When a (1 1 0)-oriented surface of tetragonal MnIr4 (I4/m) (12.7 Å slab) is calculated with HISS (remark: not the ground state; doubtful: it includes the strain energy of another functional's geometry), the surface energy per unit area is 3.39 J/m2. We ran DFT-PBEsol on orthorhombic SrAuP (Cmc21) and found that its min. optical phonon freq. at Γ (imag. as negative) is 34.10 cm^-1. When a (1 1 0)-oriented surface of monoclinic CoNi2Sn4 (C2/m) (7.6 Å slab) is calculated with DFT-PBEsol, the electronic density of states near the Fermi level (within about 0.2 eV) is 0.762 states/eV per atom. We ran PET-OMat-S (machine-learned potential) on Cr2Co3Ni3 (Fmmm) and found that its volume per atom is 10.9 Å^3/atom. We ran DFT (r2SCAN) on a neutral N vacancy in Al3BN2P2 (P-4m2) (64-atom cell) and found that its mean radial displacement of the defect's first coordination shell (positive outward) is 0.006 Å and its maximum host-atom displacement Δr_max is 0.115 Å. When Mn3Co2Te6 (R-3) is calculated with hybrid DFT (HSE06) (remark: doubtful: the reference from which the result counts may be unsound), the mixing energy relative to Co5Te6 and Mn5Te6 in the R-3 structure is -105.8 meV atom⁻¹. When the (010) surface of InAlSe2 (C2/c) (12.1 Å film) is calculated with BLYP, the CBM depth below vacuum is 4.66 eV. When monoclinic ordered BiSe0.75S1.25 (Cm) is calculated with r²SCAN+rVV10 (remark: doubtful: it includes the strain energy of another functional's geometry), the mixing energy relative to BiSe2 and BiS2 in the C2/m structure is 10.82 meV atom⁻¹. We ran DFT-PBEsol on Fe replacing Cu (FeCu) in rhombohedral Y4RuCu2Zn (R-3m) (site fraction 1/8) and found that its electronic density of states near the Fermi level (within about 0.4 eV) is 0.691 states/eV per atom. When the (010) surface of FeCo3Pd3 (Imm2) (8.9 Å film) is calculated with DFT-PBEsol, the surface energy per unit area is 2.37 J/m2. When a (1 0 1)-oriented surface of tetragonal GdFe2B2 (I4/mmm) (13.4 Å slab) is calculated with DFT-PBEsol, the electron work function is 4.62 eV. We ran DFT (r2SCAN) on a (0 1 0)-oriented surface of monoclinic Hf2Mo3Si4 (P21/c) (10.0 Å slab) and found that its theoretical Eg is 0.00 eV. When a (0 1 0)-oriented surface of monoclinic LiSnBr3 (P21/m) (6.5 Å slab) is calculated with MS-PBEl, the CBM depth below vacuum is 3.49 eV. When a (0 1 0)-oriented surface of monoclinic ordered AlP0.25As0.25Sb0.5 (Cm) (6.2 Å slab) is calculated with HSEsol, the theoretical lowest direct band-gap energy E_dir is 0.737 eV. We ran DFT (LDA) on a (10-10)-oriented surface of trigonal FeCoNi2 (P-3m1) (8.5 Å slab) and found that its electron work function is 5.00 eV. When a (11-20) film of PbTe (about 11 Å thick, with Hg for the outermost Pb) is calculated with HISS, the theoretical lowest direct band-gap energy E_dir is 1.218 eV. We ran PET-OMat-S (machine-learned potential) on tetragonal VPd2Au2 (I4/mmm) and found that its min. optical phonon freq. at Γ (imag. as negative) is 51.36 cm^-1. We ran DFT (LDA) on Mo replacing Ag (MoAg) in wurtz-stannite Ag2CdGeS4 (site fraction 1/8) and found that its cell spin magnetic moment is 0.998 Bohr magnetons and its maximum site-projected spin moment is 0.570 Bohr magnetons. We ran DFT-PBEsol on N replacing O (NO) in tetragonal Ba2IrO4 (P4/mmm) (site fraction 1/16) (remark: not the ground state; doubtful: the moment doesn't fit the electron count, so bands are partly filled on this k-mesh) and found that its electronic density of states near the Fermi level (within about 0.4 eV) is 0.406 states/eV per atom, its spin polarisation near the Fermi level is -17.27 %, its cell spin magnetic moment is 8.617 Bohr magnetons and its maximum site-projected spin moment is 1.202 Bohr magnetons. We ran DFT (r2SCAN) on a (1 0 0)-oriented surface of tetragonal Ta2WB2 (P4/mbm) (15.2 Å slab) and found that its electron work function is 4.27 eV. When a (0 1 0)-oriented surface of orthorhombic MnFe6Al5 (Cmmm) (6.0 Å slab) is calculated with DFT-PBEsol, the avg. NN distance rNN is 2.417 Å, the film thickness t from the outermost nuclear positions is 4.306 Å and the smallest interatomic separation is 2.385 Å. When a (11-20)-oriented surface of rhombohedral Mn2ZnC (R-3m) (4.2 Å slab) is calculated with HISS, the theoretical Eg is 0.00 eV. We ran DFT-PBEsol on Li replacing Ga (LiGa) in Cr2GaC MAX phase (P63/mmc) (site fraction 1/8) and found that its electronic density of states near the Fermi level (within about 0.4 eV) is 0.825 states/eV per atom. When monoclinic BaSr2Te2S (C2/c) is calculated with MACE-MPA-0 (machine-learned potential), the incompressibility is 36 GPa. We ran DFT (r2SCAN) on a neutral Ni-on-Co antisite (next to 6 Co and 6 Ni) in Co7Ni2 (P-31m) (27-atom cell, Ni-rich) and found that its defect formation enthalpy ΔHf is 0.06 eV. We ran HSEsol on a (11-20)-oriented surface of rhombohedral SrIn2P2 (R-3m) (8.2 Å slab) and found that its theoretical lowest direct band-gap energy E_dir is 0.977 eV. We ran hybrid DFT (HSE06) on the (10-10) surface of Ca3N2 (R-3c) (3.5 Å film) and found that its surface energy per unit area is 0.71 J/m2. We ran DFT-PBEsol on a neutral Cu antisite on the Al site (CuAl) in monoclinic ZrCuAl2 (C2/m) (36-atom cell, μi = μi(pure element)) (remark: doubtful) and found that its defect formation enthalpy ΔHf is 0.44 eV. We ran LDA (VWN) on a slab model of the (110) surface of MgYPt2 (film thickness ~7 Å) (remark: doubtful) and found that its electronic density of states near the Fermi level (within about 0.2 eV) is 0.302 states/eV per atom. We ran hybrid DFT (HSE06) on a neutral Ga antisite on the As site (GaAs) in rhombohedral ordered Ga0.2Al0.8P0.8As0.2 (R3m) (calculated in a cell of 70 atoms) (remark: doubtful) and found that its cell spin magnetic moment is 0.500 Bohr magnetons and its maximum site-projected spin moment is 0.059 Bohr magnetons. We ran DFT (LDA) on tetragonal Li2HOCl (P4mm) and found that its volume per atom is 10.5 Å^3/atom. We ran DFT (LDA) on orthorhombic Ba3OsRu2Rh3P6 (F222) and found that its electronic density of states near the Fermi level (within about 0.4 eV) is 0.411 states/eV per atom.